Formula  Case  Functional  Remark  Result
4H-silicon carbide  Mg(C) defect, 4H, C k site, neutral charge state, off-site Mg (interstitial–vacancy-like)  PBEsol  from a small supercell, whose images affect the defect strongly  closest Mg···C contact distance among C atoms adjacent to Mg or to its site before relaxation 2.08 Å; Mg–C stretching force constant for the nearest C among the neighbors of Mg and of its initial site 6.5 eV/Å²; d(Mg–C) for the 2nd–3rd closest C neighboring Mg or its starting site 2.12 Å; k_stretch(Mg–C) for the 2nd–3rd nearest C neighbouring Mg or its starting site 5.0 eV/Å²; d(Mg–Si) for the 2 closest Si neighboring Mg or its starting site 2.26 Å; longitudinal force constant between Mg and each of the 2 nearest Si atoms neighboring it or its starting site 12.0 eV/Å²
diamond (carbon)  Mg(i) defect, charge state +2  r²SCAN  -  distance between Mg and its 4 nearest C neighbours 1.74 Å; radial force constant k_r between Mg and each of its 4 nearest C neighbours 31.5 eV/Å²; Mg–C distance (5th to 10th nearest C atoms) 1.92 Å; Mg–C stretching force constant for the 5th to 10th nearest C atoms 14.7 eV/Å²